First-principles data

Within r2SCAN, double perovskite barium yttrium ruthenate is found to have an electrons per atom (filled shells, Ba 5p) of 5.9, a band centre from the valence band top (filled shells, Ba 5p) of -11.38 eV, an electrons per atom (filled shells, Y 4d) of 1.4, a band centre from the valence band top (filled shells, Y 4d) of -3.22 eV, an electrons per atom (filled shells, Ru 4d) of 5.5 and a band centre from the valence band top (filled shells, Ru 4d) of -4.22 eV.
Within r2SCAN, AgSnVO5 [C2/c, monoclinic] is found to have an electrons per atom (filled shells, Ag 4d) of 9.9, a band centre from the valence band top (filled shells, Ag 4d) of -1.27 eV, an electrons per atom (filled shells, Sn 5s) of 0.6, a band centre from the valence band top (filled shells, Sn 5s) of -7.47 eV, an electrons per atom (filled shells, Sn 5p) of 0.8 and a band centre from the valence band top (filled shells, Sn 5p) of -5.03 eV.
ScPdGa [Pnma, orthorhombic] was studied in r2SCAN, where its electrons per atom (filled shells, Ga 4p) equals 2.5 and its band centre from the Fermi level (filled shells, Ga 4p) equals -2.66 eV.
IrPtGe [F-43m] was studied in r2SCAN, where its electrons per atom (filled shells, Ir 5d) equals 8.1, its band centre from the Fermi level (filled shells, Ir 5d) equals -2.69 eV, its electrons per atom (filled shells, Pt 5d) equals 9.0, its band centre from the Fermi level (filled shells, Pt 5d) equals -3.74 eV, its electrons per atom (filled shells, Ge 4s) equals 1.4 and its band centre from the Fermi level (filled shells, Ge 4s) equals -10.22 eV.
PdPt14Al [Amm2, orthorhombic] was studied in r2SCAN, where its electrons per atom (filled shells, Pd 4d) equals 9.3, its band centre from the Fermi level (filled shells, Pd 4d) equals -3.02 eV, its electrons per atom (filled shells, Pt 5d) equals 8.9, its band centre from the Fermi level (filled shells, Pt 5d) equals -3.40 eV, its electrons per atom (filled shells, Al 3p) equals 2.1 and its band centre from the Fermi level (filled shells, Al 3p) equals -4.86 eV.
Within r2SCAN, Y2PtCuAl4 [Amm2, orthorhombic] is found to have an electrons per atom (filled shells, Al 3p) of 2.3 and a band centre from the Fermi level (filled shells, Al 3p) of -3.10 eV.
PaVSiO6 [P312, trigonal] was studied in r2SCAN, where its electrons per atom (filled shells, Pa 6d) equals 1.5, its band centre from the valence band top (filled shells, Pa 6d) equals -5.82 eV, its electrons per atom (filled shells, Pa 5f) equals 1.4, its band centre from the valence band top (filled shells, Pa 5f) equals -4.22 eV, its electrons per atom (filled shells, V 3d) equals 3.1 and its band centre from the valence band top (filled shells, V 3d) equals -2.49 eV.
Within r2SCAN, Zr4GaGe7 [I-4m2, tetragonal] is found to have an electrons per atom (filled shells, Zr 4d) of 3.2, a band centre from the Fermi level (filled shells, Zr 4d) of -2.58 eV, an electrons per atom (filled shells, Ga 4s) of 1.1, a band centre from the Fermi level (filled shells, Ga 4s) of -6.42 eV, an electrons per atom (filled shells, Ga 4p) of 2.1 and a band centre from the Fermi level (filled shells, Ga 4p) of -3.69 eV.
C10H8Br2N2Pd [C2/c, monoclinic] was studied in r2SCAN+rVV10, where its electrons per atom (filled shells, N 2p) equals 3.4, its band centre from the valence band top (filled shells, N 2p) equals -5.42 eV, its electrons per atom (filled shells, H 1s) equals 0.7, its band centre from the valence band top (filled shells, H 1s) equals -6.15 eV, its electrons per atom (filled shells, Pd 4d) equals 8.8 and its band centre from the valence band top (filled shells, Pd 4d) equals -1.71 eV.
La2PdCu3Sn4 [P-4m2] was studied in r2SCAN, where its electrons per atom (filled shells, Cu 3d) equals 9.7, its band centre from the Fermi level (filled shells, Cu 3d) equals -3.31 eV, its electrons per atom (filled shells, Sn 5s) equals 1.4, its band centre from the Fermi level (filled shells, Sn 5s) equals -7.58 eV, its electrons per atom (filled shells, Sn 5p) equals 2.9 and its band centre from the Fermi level (filled shells, Sn 5p) equals -2.85 eV.
Within r2SCAN, CsLiBaP2O7 [P2_1/c, monoclinic] is found to have an electrons per atom (filled shells, O 2p) of 5.1 and a band centre from the valence band top (filled shells, O 2p) of -2.41 eV.
Within r2SCAN+rVV10, C6H16F2N2O6SU [P-1, triclinic] is found to have an electrons per atom (filled shells, S 3p) of 1.2, a band centre from the valence band top (filled shells, S 3p) of -5.73 eV, an electrons per atom (filled shells, F 2p) of 5.5 and a band centre from the valence band top (filled shells, F 2p) of -2.87 eV.
La2RuZn3 [R-3m, rhombohedral] was studied in r2SCAN, where its electrons per atom (filled shells, Zn 3d) equals 9.9 and its band centre from the Fermi level (filled shells, Zn 3d) equals -7.21 eV.
C11H10AgF3N6O3S [P-1] was studied in r2SCAN+rVV10, where its electrons per atom (filled shells, Ag 4d) equals 9.9, its band centre from the valence band top (filled shells, Ag 4d) equals -1.31 eV, its electrons per atom (filled shells, C 2p) equals 2.7, its band centre from the valence band top (filled shells, C 2p) equals -5.30 eV, its electrons per atom (filled shells, O 2p) equals 4.8 and its band centre from the valence band top (filled shells, O 2p) equals -3.52 eV.
Pb4MgTiNb2O12 [Pmm2, orthorhombic] was studied in r2SCAN, where its electrons per atom (filled shells, Pb 6s) equals 1.9, its band centre from the valence band top (filled shells, Pb 6s) equals -5.54 eV, its electrons per atom (filled shells, Pb 6p) equals 0.9, its band centre from the valence band top (filled shells, Pb 6p) equals -3.23 eV, its electrons per atom (filled shells, Ti 3d) equals 2.0 and its band centre from the valence band top (filled shells, Ti 3d) equals -3.47 eV.
Sc2Co3Ge5 [C2/c, monoclinic] was studied in r2SCAN, where its electrons per atom (filled shells, Ge 4p) equals 2.9 and its band centre from the Fermi level (filled shells, Ge 4p) equals -4.05 eV.
NiRuIr2 [Pmmm, orthorhombic] was studied in r2SCAN, where its electrons per atom (filled shells, Ni 3d) equals 8.8, its band centre from the Fermi level (filled shells, Ni 3d) equals -1.99 eV, its electrons per atom (filled shells, Ru 4d) equals 7.2, its band centre from the Fermi level (filled shells, Ru 4d) equals -3.47 eV, its electrons per atom (filled shells, Ir 5d) equals 7.9 and its band centre from the Fermi level (filled shells, Ir 5d) equals -3.77 eV.
Within r2SCAN, BaFe2AsP [I4mm, tetragonal] is found to have an electrons per atom (filled shells, Ba 5p) of 6.0, a band centre from the Fermi level (filled shells, Ba 5p) of -14.00 eV, an electrons per atom (filled shells, Fe 3d) of 6.7, a band centre from the Fermi level (filled shells, Fe 3d) of -2.86 eV, an electrons per atom (filled shells, As 4s) of 1.7 and a band centre from the Fermi level (filled shells, As 4s) of -11.32 eV.
Within r2SCAN, BaAg2In5 [Immm, orthorhombic] is found to have an electrons per atom (filled shells, Ba 5p) of 6.0, a band centre from the Fermi level (filled shells, Ba 5p) of -14.14 eV, an electrons per atom (filled shells, Ag 4d) of 9.8, a band centre from the Fermi level (filled shells, Ag 4d) of -5.42 eV, an electrons per atom (filled shells, In 5s) of 1.3 and a band centre from the Fermi level (filled shells, In 5s) of -5.37 eV.
Within r2SCAN, Pd3In2Sb [Cmcm, orthorhombic] is found to have an electrons per atom (filled shells, Sb 5s) of 1.6, a band centre from the Fermi level (filled shells, Sb 5s) of -9.61 eV, an electrons per atom (filled shells, Sb 5p) of 3.2 and a band centre from the Fermi level (filled shells, Sb 5p) of -3.47 eV.
Within r2SCAN, Mg2Ag3Au4 [C2/m, monoclinic] is found to have an electrons per atom (filled shells, Ag 4d) of 9.9, a band centre from the Fermi level (filled shells, Ag 4d) of -4.95 eV, an electrons per atom (filled shells, Au 5d) of 9.8 and a band centre from the Fermi level (filled shells, Au 5d) of -4.71 eV.
TaAsO4 [Pnna] was studied in r2SCAN, where its electrons per atom (filled shells, Ta 5d) equals 2.3, its band centre from the valence band top (filled shells, Ta 5d) equals -3.89 eV, its electrons per atom (filled shells, As 4s) equals 1.5, its band centre from the valence band top (filled shells, As 4s) equals -7.33 eV, its electrons per atom (filled shells, As 4p) equals 1.6 and its band centre from the valence band top (filled shells, As 4p) equals -4.25 eV.
TiV2Pd [Ama2, orthorhombic] was studied in r2SCAN, where its electrons per atom (filled shells, Ti 3d) equals 2.9, its band centre from the Fermi level (filled shells, Ti 3d) equals -1.66 eV, its electrons per atom (filled shells, V 3d) equals 3.9, its band centre from the Fermi level (filled shells, V 3d) equals -1.45 eV, its electrons per atom (filled shells, Pd 4d) equals 9.1 and its band centre from the Fermi level (filled shells, Pd 4d) equals -4.19 eV.
Within r2SCAN, UAsS [P4/nmm, tetragonal] is found to have an electrons per atom (filled shells, U 6d) of 2.3, an electrons per atom (filled shells, U 5f) of 3.0, a band centre from the Fermi level (filled shells, U 5f) of -0.64 eV, an electrons per atom (filled shells, As 4s) of 1.6, a band centre from the Fermi level (filled shells, As 4s) of -10.92 eV and an electrons per atom (filled shells, As 4p) of 3.3.
La4AcN5 [Immm] was studied in r2SCAN, where its electrons per atom (filled shells, La 5d) equals 1.5, its band centre from the valence band top (filled shells, La 5d) equals -1.78 eV, its electrons per atom (filled shells, La 4f) equals 0.2, its band centre from the valence band top (filled shells, La 4f) equals -1.34 eV, its electrons per atom (filled shells, Ac 6d) equals 1.4 and its band centre from the valence band top (filled shells, Ac 6d) equals -1.83 eV.
Within r2SCAN+U, Li6Mn2O7 [P-1, triclinic] is found to have an electrons per atom (filled shells, Mn 3d) of 4.8, a band centre from the valence band top (filled shells, Mn 3d) of -3.65 eV, an electrons per atom (filled shells, O 2p) of 5.2 and a band centre from the valence band top (filled shells, O 2p) of -2.26 eV.
Within r2SCAN, Sr2Pd3Ag [P63/mmc] is found to have an electrons per atom (filled shells, Pd 4d) of 9.6, a band centre from the Fermi level (filled shells, Pd 4d) of -2.58 eV, an electrons per atom (filled shells, Ag 4d) of 9.9 and a band centre from the Fermi level (filled shells, Ag 4d) of -5.07 eV.
LaAuZn [Pnma] was studied in r2SCAN, where its electrons per atom (filled shells, La 5d) equals 2.5, its band centre from the Fermi level (filled shells, La 5d) equals -2.33 eV, its electrons per atom (filled shells, La 4f) equals 0.2, its band centre from the Fermi level (filled shells, La 4f) equals -1.78 eV, its electrons per atom (filled shells, Au 5d) equals 9.6 and its band centre from the Fermi level (filled shells, Au 5d) equals -4.96 eV.
Fr2CuAsS4 [P-1, triclinic] was studied in r2SCAN+rVV10, where its electrons per atom (filled shells, Cu 3d) equals 9.7, its band centre from the valence band top (filled shells, Cu 3d) equals -1.44 eV, its electrons per atom (filled shells, As 4s) equals 1.4, its band centre from the valence band top (filled shells, As 4s) equals -13.26 eV, its electrons per atom (filled shells, As 4p) equals 2.7 and its electrons per atom (filled shells, S 3p) equals 4.8.
Within r2SCAN+rVV10, C12H14O4S [P2_1, monoclinic] is found to have an electrons per atom (filled shells, C 2p) of 2.8, a band centre from the valence band top (filled shells, C 2p) of -4.59 eV, an electrons per atom (filled shells, H 1s) of 0.7, a band centre from the valence band top (filled shells, H 1s) of -5.03 eV, an electrons per atom (filled shells, O 2p) of 4.6 and a band centre from the valence band top (filled shells, O 2p) of -3.53 eV.
Y2Cu2O2SeS [P4mm, tetragonal] was studied in r2SCAN, where its electrons per atom (filled shells, Se 4p) equals 4.9, its band centre from the valence band top (filled shells, Se 4p) equals -3.40 eV, its electrons per atom (filled shells, S 3p) equals 4.9 and its band centre from the valence band top (filled shells, S 3p) equals -4.16 eV.
Within r2SCAN, Zr3NiPtAuAl3 [P-6, hexagonal] is found to have an electrons per atom (filled shells, Au 5d) of 9.4, a band centre from the Fermi level (filled shells, Au 5d) of -5.64 eV, an electrons per atom (filled shells, Al 3p) of 2.5 and a band centre from the Fermi level (filled shells, Al 3p) of -3.15 eV.